Relaxed structures from a DFT study of interstitial H near the interface of amorphous HfO2 on amorphous SiO2

They can include metastable forms and reference structures, such as a clean host or a free molecule. Learned potentials proposed many of the starting structures, and made any amorphous part.

A periodic cell (HHf40O150Si35, charge +1), relaxed in r2SCAN:
226
Lattice="11 0 0 0 11 0 0 0 24.3671" pbc="T T T"
O 7.03 3.698 0.094
Hf 8.039 7.359 0.149
Si 7.986 2.379 0.201
Hf 3.3 10.755 0.241
O 1.203 3.265 0.58
O 0.802 8.701 0.557
O 7.016 1.261 0.944
Hf 4.338 7.598 0.905
O 9.304 2.805 1.096
Hf 10.608 4.619 1.155
O 6.25 8.018 1.237
O 1.607 0.263 1.292
Hf 10.8 10.351 1.337
O 9.05 8.719 1.402
O 8.723 5.83 1.49
Hf 7.256 10.086 1.475
O 3.967 0.884 1.892
O 3.413 9.267 1.891
O 9.024 0.145 1.981
Hf 2.217 2.099 2.085
O 0.657 5.879 2.294
O 4.176 3.371 2.521
O 3.455 6.698 2.482
Hf 5.654 1.947 2.7
O 5.825 10.782 2.926
O 0.179 1.453 2.976
O 7.374 3.013 2.989
O 0.205 9.134 2.999
Hf 9.241 1.884 3.103
O 9.823 4.129 3.243
Hf 7.909 4.969 3.192
Hf 1.642 7.64 3.211
O 7.547 9.133 3.294
O 1.555 3.492 3.419
Hf 9.344 8.287 3.416
Hf 3.708 10.453 3.512
O 5.985 5.492 3.632
Hf 4.01 5.072 3.664
O 2.547 1.014 3.963
Hf 0.398 4.999 4.335
O 8.349 6.66 4.332
O 8.168 0.595 4.364
O 10.926 7.112 4.417
O 2.749 8.753 4.481
O 5.357 1.675 4.639
O 2.205 5.988 4.603
Hf 6.666 10.089 4.828
Hf 1.098 1.98 5
O 9.977 2.318 5.194
O 4.677 10.163 5.224
O 3.875 3.87 5.324
O 9.259 9.099 5.324
O 6.151 8.163 5.433
O 7.642 4.411 5.461
O 4.501 6.265 5.588
Hf 6.568 6.214 5.68
O 0.261 0.174 5.752
O 1.276 3.872 5.832
O 10.185 5.299 6.036
Hf 9.176 0.355 6.079
Hf 4.132 8.345 6.117
Hf 9.831 7.308 6.217
Hf 4.416 2.174 6.324
Hf 9.089 3.62 6.573
Hf 2.777 5.153 6.573
O 2.39 1.615 6.658
O 7.283 10.634 6.684
O 8.063 6.766 7.072
O 0.422 8.104 7.149
O 8.355 1.841 7.179
Hf 0.799 10.134 7.329
O 2.715 9.644 7.416
O 4.815 0.517 7.508
O 3.188 7.004 7.463
O 5.871 2.848 7.596
O 9.763 10.368 7.836
O 5.08 8.734 7.876
O 0.052 3.072 8.034
O 3.409 3.709 7.966
O 1.236 5.583 7.983
O 5.863 5.747 8.115
Hf 6.7 0.932 8.173
Hf 1.855 2.277 8.518
O 8.896 4.242 8.51
O 0.861 0.506 8.847
Hf 1.701 7.49 8.752
Hf 7.813 5.998 8.965
Hf 3.994 10.321 8.969
Hf 10.891 4.716 9.181
Hf 5.167 3.985 9.257
O 9.797 6.538 9.29
Hf 4.958 7.378 9.329
O 3.343 1.27 9.506
O 8.225 0.894 9.582
O 0.446 9.008 9.6
O 6.012 10.408 9.585
O 3.22 8.459 9.702
Hf 10.026 10.891 9.739
O 6.994 7.592 9.828
O 3.887 5.776 9.943
O 5.994 2.17 10.091
O 6.977 4.515 10.168
O 1.353 3.608 10.31
O 1.123 6.334 10.463
Hf 8.073 2.728 10.562
O 9.106 9.323 10.732
O 10.16 1.589 10.858
Hf 10.452 7.732 10.889
O 3.98 3.616 11.001
Hf 7.059 9.386 10.978
O 9.77 4.121 11.119
O 5.163 8.334 11.291
O 3.857 10.571 11.282
Hf 4.218 1.653 11.377
Hf 2.652 5.118 11.397
H 9.474 4.926 11.617
Hf 0.301 2.739 11.967
O 9.056 6.585 11.959
Si 4.192 9.284 12.202
O 7.297 10.919 12.162
O 2.298 1.872 12.262
O 7.795 2.456 12.437
O 0.372 7.929 12.592
O 5.386 1.57 12.947
O 0.976 4.389 13.033
O 3.487 5.904 12.988
O 7.288 8.214 12.962
O 2.966 8.622 13.023
Si 6.953 1.203 13.073
Si 8.419 7.075 13.351
O 5.221 9.741 13.407
O 0.293 1.758 13.689
Si 1.854 1.377 13.789
O 2.108 10.826 13.929
Si 0.067 7.672 14.15
Si 6.178 8.668 14.137
O 7.718 5.895 14.196
O 9.637 4.19 14.264
O 9.463 7.859 14.318
Si 4.327 6.047 14.357
O 5.375 7.304 14.386
Si 2.37 9.318 14.377
Si 0.216 4.64 14.489
O 7.428 0.923 14.588
O 5.067 4.616 14.575
O 0.419 6.212 14.717
O 2.742 2.188 14.842
O 0.992 8.713 14.949
Si 8.386 4.769 15.163
O 7.051 9.379 15.296
O 3.444 9.264 15.576
O 7.205 3.807 15.739
O 3.464 6.301 15.722
O 0.675 3.889 15.829
Si 7.644 10.853 15.761
Si 5.583 3.91 15.947
O 4.916 2.454 16.22
Si 3.367 2 16.33
O 9.189 10.91 16.268
O 9.136 5.431 16.426
O 3.07 0.502 16.821
O 0.283 1.442 16.848
Si 3.353 9.941 17.045
O 6.795 0.281 17.056
Si 0.879 2.947 17.128
O 5.05 4.828 17.193
Si 4.188 6.218 17.183
O 2.486 2.915 17.339
O 5.3 7.37 17.43
Si 9.991 0.662 17.47
O 4.731 9.869 17.805
Si 8.923 5.723 17.995
O 2.335 9.091 17.965
O 7.6 6.559 18.192
Si 6.157 10.392 18.225
O 9.138 1.817 18.258
O 3.076 6.498 18.325
O 0.157 3.474 18.484
O 10.184 6.563 18.523
Si 6.427 7.537 18.585
O 7.006 9.051 18.555
O 10.367 10.579 18.616
O 8.707 4.347 18.803
Si 2.58 7.889 19.039
Si 9.685 3.108 19.088
O 5.987 0.296 19.527
O 1.204 7.606 19.767
Si 10.662 7.232 19.905
O 5.888 7.123 20.058
Si 9.89 10.204 20.124
O 3.631 8.38 20.188
O 9.856 8.597 20.256
O 8.423 10.782 20.464
Si 7.023 0.535 20.72
O 9.686 2.871 20.704
O 7.209 2.123 20.833
O 10.466 6.158 21.109
Si 4.71 7.56 21.083
O 10.926 10.889 21.17
Si 8.371 2.872 21.66
O 3.931 6.284 21.704
O 7.833 4.345 22.039
O 6.33 10.991 22.064
O 5.399 8.507 22.233
Si 0.431 0.33 22.63
O 0.99 1.868 22.608
O 1.036 7.499 22.617
O 5.207 4.229 22.667
Si 10.665 6.572 22.666
O 2.597 4.111 22.79
Si 3.879 5.144 22.873
Si 6.124 9.73 23.016
O 1.733 10.282 22.967
O 8.55 2.055 23.069
Si 6.689 4.637 23.162
O 9.427 7.446 23.161
Si 1.972 2.802 23.521
Si 1.598 8.669 23.541
O 6.761 6.171 23.579
O 10.784 5.328 23.708
O 10.434 0.016 23.835
O 7.498 9.337 23.79
O 3.192 8.612 23.855
O 3.093 1.789 24.122
O 3.933 5.921 24.285
O 5.257 10.249 24.31

A periodic cell (HHf40O150Si35, charge +1), relaxed in r2SCAN:
226
Lattice="11 0 0 0 11 0 0 0 24.3671" pbc="T T T"
O 6.972 3.706 0.068
Hf 8.014 7.373 0.139
Si 7.95 2.402 0.167
Hf 3.261 10.792 0.207
O 0.727 8.732 0.5
O 1.155 3.278 0.566
O 6.999 1.282 0.933
Hf 4.318 7.654 0.88
O 9.277 2.837 1.043
Hf 10.591 4.66 1.146
O 6.236 8.047 1.237
O 1.587 0.287 1.265
Hf 10.78 10.375 1.309
O 9.027 8.741 1.396
O 8.712 5.856 1.473
Hf 7.258 10.111 1.482
O 3.966 0.919 1.843
O 3.368 9.293 1.885
O 9.022 0.183 1.977
Hf 2.211 2.132 2.051
O 0.663 5.922 2.278
O 4.203 3.417 2.491
O 3.479 6.75 2.477
Hf 5.667 1.989 2.65
O 0.2 1.535 2.937
O 5.829 10.818 2.91
O 7.388 3.051 2.967
O 0.219 9.161 2.966
Hf 9.258 1.931 3.084
O 9.841 4.166 3.216
Hf 7.913 5.01 3.196
Hf 1.672 7.686 3.2
O 7.572 9.198 3.32
O 1.601 3.544 3.399
Hf 9.359 8.322 3.415
Hf 3.731 10.497 3.482
Hf 4.041 5.114 3.646
O 6.006 5.548 3.624
O 2.571 1.056 3.912
Hf 0.427 5.043 4.314
O 8.383 6.702 4.322
O 8.213 0.648 4.372
O 10.971 7.156 4.415
O 2.758 8.811 4.485
O 5.417 1.71 4.604
O 2.238 6.028 4.592
Hf 6.692 10.172 4.846
Hf 1.149 2.052 4.962
O 10.024 2.386 5.178
O 4.7 10.228 5.207
O 3.932 3.914 5.306
O 9.34 9.132 5.319
O 7.657 4.464 5.436
O 6.192 8.229 5.437
O 0.316 0.231 5.624
O 4.532 6.327 5.57
Hf 6.601 6.281 5.708
O 1.32 3.918 5.822
O 10.221 5.336 6.01
Hf 9.245 0.394 6.079
Hf 4.163 8.409 6.097
Hf 9.908 7.359 6.221
Hf 4.522 2.227 6.296
Hf 9.099 3.68 6.538
O 2.484 1.65 6.6
Hf 2.824 5.202 6.561
O 7.366 10.683 6.701
O 8.143 6.842 7.072
O 8.458 1.877 7.196
O 0.519 8.147 7.156
Hf 0.925 10.184 7.151
O 2.844 9.728 7.332
O 4.954 0.612 7.529
O 6.005 2.917 7.541
O 3.271 7.053 7.485
O 5.16 8.838 7.838
O 9.923 10.375 7.78
O 3.499 3.735 7.93
O 1.31 5.591 7.973
O 5.963 5.808 8.024
O 0.143 3.053 8.083
Hf 6.845 1 8.236
Hf 1.952 2.267 8.47
O 8.946 4.328 8.457
O 1.045 0.444 8.706
Hf 1.732 7.503 8.759
Hf 4.081 10.396 8.929
Hf 7.904 6.083 8.972
Hf 5.266 4.018 9.166
Hf 10.948 4.675 9.214
Hf 5.01 7.454 9.237
O 9.919 6.571 9.271
O 3.443 1.348 9.511
O 3.264 8.532 9.643
O 6.15 10.48 9.591
O 8.53 1.089 9.677
O 7.012 7.678 9.74
O 0.502 8.952 9.747
Hf 10.228 10.775 9.754
O 3.998 5.819 9.869
O 6.098 2.222 10.014
O 7.001 4.631 10.15
O 1.52 3.651 10.353
O 1.222 6.303 10.43
Hf 8.093 2.893 10.578
O 9.173 9.274 10.749
O 9.939 3.766 10.9
Hf 10.488 7.61 10.938
O 4.159 3.671 10.958
Hf 7.132 9.383 10.979
O 10.931 0.998 11.122
O 5.171 8.373 11.235
O 3.932 10.639 11.24
Hf 2.839 5.149 11.281
Hf 4.276 1.707 11.397
O 8.868 6.628 11.739
Hf 0.369 2.68 11.883
Si 4.182 9.316 12.133
O 7.351 10.867 12.221
O 2.466 2.034 12.388
O 7.961 2.408 12.44
O 0.406 7.104 12.688
O 5.508 1.614 12.909
H 0.613 5.48 12.936
O 7.199 8.171 12.915
O 2.844 8.731 12.852
O 3.451 5.866 13.039
Si 7.062 1.199 13.076
Si 8.313 6.989 13.191
O 0.723 4.532 13.257
O 5.142 9.704 13.415
O 0.398 2.04 13.789
Si 1.909 1.501 13.862
O 2.013 10.917 13.935
O 7.669 5.757 14.008
O 9.396 7.746 14.145
Si 6.136 8.643 14.112
Si 10.985 7.453 14.211
Si 2.237 9.367 14.236
Si 4.295 6.02 14.417
O 5.356 7.269 14.405
O 7.46 0.93 14.618
O 9.541 4.13 14.748
O 4.996 4.572 14.666
O 0.824 8.731 14.679
Si 0.092 4.572 14.856
O 2.811 2.192 14.978
O 0.265 6.161 15.139
O 7.057 9.357 15.23
Si 8.213 4.897 15.28
O 3.251 9.177 15.471
Si 7.679 10.804 15.737
O 3.496 6.319 15.817
O 7.121 3.875 15.882
Si 5.51 3.856 16.039
O 0.755 3.814 16.083
O 9.236 10.827 16.217
O 4.998 2.341 16.285
Si 3.456 1.903 16.43
O 8.65 5.924 16.451
O 3.212 0.385 16.838
O 0.364 1.294 16.902
Si 3.377 9.808 16.952
O 6.857 0.16 17.074
Si 0.979 2.764 17.303
O 4.858 4.656 17.299
Si 4.233 6.156 17.271
Si 10.021 0.54 17.454
O 2.579 2.731 17.51
O 5.564 7.06 17.476
O 4.835 9.562 17.534
Si 8.9 5.771 18.04
O 2.356 9.094 17.971
Si 6.16 10.2 18.149
O 9.166 1.691 18.234
O 8.884 4.22 18.431
O 3.185 6.582 18.421
O 10.249 6.533 18.472
O 7.054 8.912 18.559
O 10.335 10.441 18.599
O 0.272 3.216 18.682
Si 6.488 7.404 18.762
O 7.718 6.414 18.879
Si 9.702 2.995 19.045
Si 2.58 7.943 19.095
O 5.867 0.087 19.455
O 1.184 7.62 19.757
Si 10.653 7.207 19.885
Si 9.818 10.146 20.112
O 5.74 7.17 20.163
O 3.545 8.496 20.291
O 9.814 8.541 20.275
O 8.333 10.715 20.4
Si 6.908 0.432 20.635
O 7.071 2.026 20.742
O 9.512 2.88 20.65
O 10.46 6.128 21.087
Si 4.582 7.614 21.179
O 10.816 10.899 21.152
Si 8.193 2.826 21.589
O 3.773 6.332 21.737
O 7.647 4.298 21.953
O 6.234 10.925 22.005
O 5.318 8.469 22.365
Si 0.357 0.355 22.597
O 0.918 1.895 22.571
Si 10.632 6.584 22.638
O 0.989 7.532 22.577
O 5.095 4.276 22.69
O 2.497 4.149 22.785
Si 3.767 5.186 22.896
O 1.668 10.316 22.918
O 8.427 2.046 23.011
Si 6.081 9.73 23.044
Si 6.596 4.648 23.146
O 9.378 7.443 23.123
Si 1.896 2.821 23.495
Si 1.541 8.709 23.5
O 6.734 6.174 23.577
O 10.766 5.358 23.696
O 10.379 0.06 23.82
O 3.128 8.668 23.844
O 7.476 9.367 23.787
O 3.037 1.817 24.076
O 3.849 5.967 24.302
O 5.228 10.273 24.332

A periodic cell (HHf40O150Si35, charge -1), relaxed in r2SCAN:
226
Lattice="11 0 0 0 11 0 0 0 24.3671" pbc="T T T"
O 7.085 3.647 0.108
Si 8.064 2.33 0.192
Hf 8.097 7.336 0.173
Hf 3.316 10.706 0.264
O 0.836 8.617 0.488
O 1.263 3.25 0.561
O 7.099 1.181 0.883
Hf 4.387 7.571 0.95
O 9.391 2.767 1.058
Hf 10.663 4.62 1.137
O 1.593 0.232 1.285
O 8.79 5.701 1.301
O 6.31 8.002 1.291
Hf 10.835 10.224 1.266
O 9.103 8.662 1.455
Hf 7.362 10.063 1.524
O 4.003 0.821 1.866
O 3.45 9.237 1.894
O 9.16 0.147 1.98
Hf 2.289 2.106 2.08
O 0.655 5.913 2.293
O 4.22 3.278 2.414
O 3.455 6.678 2.485
Hf 5.714 1.897 2.645
O 7.462 2.894 2.888
O 5.897 10.78 2.902
O 0.335 1.67 3
Hf 7.871 4.884 2.99
O 0.281 9.124 2.99
Hf 9.364 1.892 3.112
O 9.861 4.143 3.191
Hf 1.701 7.633 3.276
O 1.833 3.657 3.383
O 5.917 5.383 3.388
O 7.697 9.252 3.372
Hf 3.75 10.445 3.53
Hf 3.894 4.938 3.598
Hf 9.445 8.29 3.561
O 2.639 1.048 3.944
O 8.27 6.644 3.968
Hf 0.395 5.062 4.339
O 8.322 0.612 4.399
O 10.995 7.125 4.493
O 2.801 8.797 4.496
O 5.486 1.698 4.605
O 2.243 6.013 4.625
Hf 6.739 10.203 4.864
Hf 1.2 2.061 4.997
O 10.062 2.392 5.179
O 7.608 4.406 5.185
O 4.745 10.236 5.215
O 3.941 3.893 5.321
Hf 6.609 6.314 5.318
O 6.196 8.267 5.318
O 9.344 8.984 5.478
O 0.366 0.227 5.612
O 4.594 6.301 5.582
O 1.298 3.933 5.811
O 10.135 5.335 5.977
Hf 9.318 0.393 6.145
Hf 4.222 8.384 6.165
Hf 4.545 2.202 6.306
Hf 8.978 3.684 6.406
O 2.522 1.67 6.597
Hf 2.815 5.204 6.616
Hf 9.909 7.299 6.575
O 7.429 10.64 6.728
O 7.857 6.627 6.894
Hf 1.053 10.117 7.103
O 8.455 1.873 7.176
O 0.712 8.13 7.152
O 2.998 9.825 7.189
O 5.009 0.59 7.497
O 3.213 7.044 7.493
O 6.036 2.879 7.56
O 10.031 10.36 7.765
O 3.496 3.726 7.941
O 5.186 8.713 7.908
O 1.246 5.521 7.988
O 0.106 2.934 8.056
Hf 6.885 0.938 8.246
O 8.935 4.384 8.267
O 5.676 5.732 8.447
Hf 1.914 2.237 8.504
O 9.722 7.034 8.592
O 1.208 0.317 8.708
Hf 7.806 6.029 8.893
Hf 1.722 7.369 8.949
Hf 4.068 10.423 8.912
Hf 5.25 3.876 9.203
Hf 10.797 4.587 9.178
Hf 4.872 7.41 9.383
O 3.506 1.391 9.499
O 3.179 8.697 9.579
O 6.119 10.421 9.572
O 8.494 0.975 9.671
O 0.434 8.814 9.78
Hf 10.301 10.584 9.76
O 6.944 7.56 9.877
O 6.034 2.105 10.091
O 7.073 4.429 10.089
O 3.318 6.199 10.054
H 9.315 5.66 10.225
O 1.454 3.506 10.274
O 0.772 6.101 10.447
Hf 8.028 2.715 10.664
O 9.033 9.217 10.653
O 9.883 3.475 10.786
Hf 10.168 7.426 10.815
O 4.069 3.786 10.947
Hf 7.059 9.358 10.991
O 10.987 0.795 11.11
O 5.1 8.394 11.322
O 3.925 10.692 11.299
Hf 4.235 1.758 11.41
Hf 2.502 5.06 11.446
Hf 0.33 2.543 11.835
O 8.832 6.649 12.113
Si 4.16 9.386 12.212
O 7.239 10.888 12.209
O 2.427 1.98 12.364
O 0.218 7.835 12.46
O 7.894 2.381 12.559
O 0.909 4.352 12.93
O 5.418 1.658 12.969
O 2.885 8.724 12.963
Si 6.953 1.179 13.122
O 3.375 5.86 13.058
O 7.171 8.284 13.099
Si 8.309 7.164 13.506
O 5.109 9.801 13.499
O 0.333 1.88 13.744
Si 1.876 1.475 13.845
Si 10.995 7.657 14.03
O 2.085 10.914 14.007
Si 6.038 8.707 14.227
O 9.546 4.202 14.258
Si 2.299 9.375 14.34
Si 0.148 4.611 14.374
Si 4.228 6.036 14.402
O 7.647 6.004 14.42
O 5.226 7.335 14.435
O 9.428 7.942 14.384
O 5.024 4.631 14.646
O 0.335 6.192 14.609
O 7.337 0.886 14.661
O 0.931 8.704 14.823
O 2.779 2.244 14.918
Si 8.361 4.782 15.215
O 6.907 9.381 15.429
O 3.332 9.277 15.589
O 7.176 3.816 15.798
O 0.655 3.916 15.753
O 3.385 6.266 15.791
Si 7.591 10.835 15.83
Si 5.56 3.927 16.008
O 4.901 2.473 16.34
O 9.159 10.897 16.274
Si 3.344 2.033 16.41
O 9.179 5.34 16.49
O 0.237 1.484 16.823
O 3.026 0.533 16.897
Si 3.318 9.962 17.049
Si 0.825 3.004 17.067
O 6.839 0.308 17.175
Si 4.14 6.212 17.227
O 5.032 4.846 17.261
Si 9.96 0.69 17.448
O 2.422 2.958 17.376
O 5.235 7.387 17.461
O 4.733 9.9 17.746
Si 8.903 5.725 18.017
O 2.349 9.107 18.02
O 7.572 6.575 18.112
O 9.104 1.846 18.238
Si 6.13 10.392 18.276
O 0.086 3.543 18.417
O 3.045 6.488 18.389
O 10.147 6.595 18.539
Si 6.397 7.52 18.581
O 6.957 9.039 18.613
O 10.361 10.615 18.598
O 8.655 4.385 18.883
Si 9.65 3.136 19.069
Si 2.579 7.897 19.082
O 5.936 0.258 19.604
O 1.183 7.643 19.782
Si 10.644 7.258 19.912
O 5.889 7.058 20.053
Si 9.898 10.231 20.106
O 3.647 8.359 20.229
O 9.838 8.624 20.252
O 8.434 10.816 20.445
Si 7.024 0.536 20.747
O 9.698 2.856 20.679
O 7.208 2.128 20.839
O 10.453 6.167 21.098
Si 4.745 7.533 21.103
O 10.967 10.891 21.131
Si 8.396 2.862 21.652
O 3.974 6.262 21.739
O 7.873 4.334 22.058
O 6.395 10.99 22.116
O 5.476 8.495 22.207
Si 0.478 0.288 22.605
O 1.034 1.829 22.601
O 1.093 7.462 22.552
O 5.259 4.204 22.692
Si 10.715 6.548 22.657
O 2.659 4.068 22.781
Si 3.927 5.114 22.903
O 1.778 10.232 22.931
O 8.603 2.032 23.042
Si 6.171 9.708 23.042
Si 6.738 4.617 23.195
O 9.491 7.426 23.184
Si 2.019 2.763 23.518
Si 1.663 8.613 23.494
O 6.79 6.153 23.606
O 10.886 5.293 23.661
O 3.242 8.552 23.85
O 7.544 9.312 23.815
O 10.457 10.942 23.775
O 3.133 1.74 24.106
O 3.976 5.884 24.315
O 5.262 10.197 24.301

A periodic cell (HHf40O150Si35, charge -1), relaxed in r2SCAN:
226
Lattice="11 0 0 0 11 0 0 0 24.3671" pbc="T T T"
O 7.011 3.7 0.059
Si 7.976 2.389 0.182
Hf 8.019 7.37 0.195
Hf 3.305 10.783 0.231
O 1.169 3.279 0.584
O 0.788 8.744 0.616
O 7.006 1.28 0.925
Hf 4.31 7.617 0.915
O 9.284 2.82 1.082
Hf 10.562 4.636 1.181
O 6.222 8.041 1.23
O 1.627 0.28 1.29
O 9.022 8.726 1.446
Hf 10.801 10.422 1.431
O 8.691 5.853 1.54
Hf 7.258 10.112 1.508
O 3.973 0.927 1.875
O 3.479 9.325 1.863
O 8.985 0.171 2.003
Hf 2.206 2.119 2.091
O 0.637 5.879 2.307
O 4.143 3.409 2.53
O 3.421 6.739 2.489
Hf 5.639 1.988 2.707
O 0.135 1.387 2.917
O 5.835 10.828 2.938
O 7.363 3.039 2.995
O 0.176 9.148 3.047
Hf 9.224 1.911 3.138
O 9.804 4.135 3.247
Hf 7.88 4.999 3.283
Hf 1.593 7.634 3.252
O 7.524 9.149 3.333
O 1.484 3.461 3.428
Hf 9.317 8.29 3.482
Hf 3.723 10.486 3.502
O 5.97 5.533 3.626
Hf 4.019 5.122 3.684
O 2.526 1.024 3.93
O 8.18 0.609 4.388
Hf 0.376 4.987 4.369
O 8.341 6.678 4.412
O 10.904 7.098 4.444
O 2.752 8.789 4.445
O 5.348 1.72 4.636
O 2.186 5.996 4.608
Hf 6.669 10.117 4.882
Hf 1.118 1.984 5.033
O 9.995 2.359 5.201
O 4.681 10.208 5.221
O 3.892 3.9 5.314
O 9.27 9.091 5.37
O 7.624 4.442 5.483
O 6.145 8.187 5.476
O 4.485 6.304 5.588
O 0.287 0.177 5.724
O 1.293 3.887 5.839
Hf 6.56 6.244 5.831
Hf 9.206 0.355 6.106
O 10.178 5.294 6.072
Hf 4.108 8.405 6.12
Hf 9.83 7.29 6.32
Hf 4.47 2.234 6.364
O 2.441 1.673 6.633
Hf 9.057 3.642 6.644
Hf 2.792 5.167 6.585
O 7.293 10.675 6.72
O 0.535 8.049 7.088
O 8.389 1.844 7.187
O 8.053 6.816 7.155
O 2.779 9.763 7.319
Hf 0.83 10.087 7.282
O 4.889 0.603 7.55
O 3.224 7.028 7.49
O 5.95 2.919 7.601
O 9.796 10.339 7.79
O 3.464 3.703 7.941
O 5.063 8.829 7.853
O 0.008 3.068 8.031
O 1.313 5.492 8.003
O 5.871 5.782 8.084
Hf 6.763 0.996 8.27
Hf 1.852 2.276 8.525
O 8.798 4.312 8.549
O 0.895 0.509 8.713
Hf 1.682 7.404 8.771
O 9.949 6.603 9.006
Hf 4.041 10.359 8.965
Hf 5.149 4.053 9.249
Hf 10.859 4.666 9.227
Hf 7.886 6.162 9.168
Hf 4.877 7.392 9.242
O 3.341 1.296 9.525
O 0.462 8.978 9.526
O 6.865 7.801 9.553
O 3.164 8.52 9.628
O 6.087 10.499 9.626
O 8.458 1.208 9.658
Hf 10.078 10.92 9.743
O 3.802 5.802 9.932
O 5.999 2.258 10.058
O 1.415 3.566 10.294
O 6.875 4.701 10.256
O 1.072 6.256 10.451
Hf 8.001 2.985 10.593
O 9.102 9.358 10.61
Hf 10.416 7.742 10.769
O 9.868 3.778 10.915
O 4.023 3.658 11.023
Hf 7.087 9.282 11.012
O 10.86 0.973 11.166
O 5.103 8.292 11.213
O 8.626 6.794 11.251
O 3.911 10.582 11.286
Hf 4.226 1.674 11.4
Hf 2.624 5.088 11.445
Hf 0.294 2.685 11.938
O 7.399 10.867 12.126
Si 4.213 9.265 12.18
O 2.408 1.947 12.354
O 7.899 2.428 12.438
O 0.37 7.791 12.457
O 7.285 8.033 12.82
O 5.484 1.53 12.896
H 9.743 5.842 12.876
Si 7.055 1.155 13.021
O 3.493 5.896 13.031
Si 8.556 6.765 12.999
O 2.943 8.669 12.983
O 1.006 4.386 13.056
O 5.308 9.621 13.355
Si 1.884 1.44 13.839
O 0.353 1.899 13.791
O 7.663 5.728 13.943
Si 10.976 7.604 14.014
O 9.375 7.83 14.031
Si 6.302 8.527 14.044
O 2.078 10.872 13.95
Si 2.273 9.335 14.315
Si 4.349 6.012 14.391
O 5.426 7.235 14.422
O 7.508 0.862 14.547
O 9.664 4.115 14.525
Si 0.234 4.632 14.514
O 5.023 4.548 14.629
O 0.388 6.222 14.747
O 0.862 8.727 14.778
O 2.816 2.159 14.926
Si 8.327 4.827 15.121
O 7.162 9.285 15.194
O 3.302 9.223 15.557
Si 7.713 10.755 15.684
O 7.209 3.819 15.764
O 3.537 6.303 15.79
O 0.796 3.949 15.883
Si 5.598 3.861 15.986
O 4.986 2.387 16.29
O 9.243 10.835 16.254
Si 3.432 1.956 16.4
O 8.822 5.771 16.361
O 0.325 1.431 16.807
O 3.164 0.458 16.908
O 6.817 0.157 16.964
Si 3.353 9.877 17.025
Si 0.941 2.93 17.124
Si 4.296 6.188 17.224
O 5.041 4.737 17.254
Si 10.049 0.622 17.426
O 2.538 2.855 17.411
O 5.542 7.204 17.437
O 4.779 9.674 17.695
Si 8.931 5.757 17.963
O 2.336 9.1 18.015
Si 6.167 10.299 18.141
O 9.165 1.744 18.222
O 3.234 6.567 18.387
O 0.21 3.391 18.505
O 8.759 4.266 18.539
O 10.287 6.47 18.476
O 7.051 9.015 18.579
O 10.461 10.576 18.602
O 7.76 6.549 18.677
Si 6.503 7.495 18.702
Si 9.698 3.064 19.01
Si 2.614 7.908 19.085
O 5.976 0.252 19.416
O 1.245 7.516 19.776
Si 10.69 7.183 19.869
O 5.808 7.172 20.125
Si 9.915 10.186 20.084
O 9.903 8.574 20.177
O 3.585 8.459 20.281
O 8.429 10.754 20.36
Si 7.013 0.478 20.619
O 9.612 2.905 20.635
O 7.173 2.065 20.785
O 10.446 6.166 21.116
Si 4.647 7.597 21.156
O 10.87 10.871 21.209
Si 8.31 2.86 21.608
O 3.851 6.309 21.731
O 7.741 4.326 21.972
O 6.337 10.899 21.955
O 5.365 8.477 22.333
O 0.938 1.877 22.615
Si 0.384 0.333 22.666
O 5.157 4.26 22.669
Si 10.611 6.599 22.676
O 0.975 7.538 22.655
O 2.543 4.128 22.79
Si 3.823 5.161 22.892
O 8.525 2.074 23.032
Si 6.128 9.735 23.023
O 1.696 10.298 22.985
Si 6.653 4.648 23.144
O 9.366 7.47 23.153
Si 1.926 2.813 23.526
O 6.764 6.171 23.584
Si 1.555 8.697 23.588
O 10.723 5.359 23.726
O 7.492 9.363 23.815
O 10.414 0.037 23.894
O 3.155 8.627 23.865
O 3.069 1.813 24.095
O 3.89 5.927 24.304
O 5.253 10.331 24.264
